Calculated properties

an N dangling bond bonded to two Si near the interface between nitridated SiO2 and Si0.75Ge0.25(110) coherently strained to Si (0.3 Å into the amorphous SiO2 from interface 2, total charge 0, reaction: N-H + H′2 → N-H′ + HH′) was studied in RPBE (remark: one path at one site in one model; the same calculation in HSE06 missed its lab check), where its energy of the initial state relative to the neutral passivated site alone and H2 in the gas equals 0.65 eV, its energy of the transition state relative to the neutral passivated site alone and H2 in the gas equals 3.85 eV and its energy of the final state relative to the neutral passivated site alone and H2 in the gas equals 0.65 eV.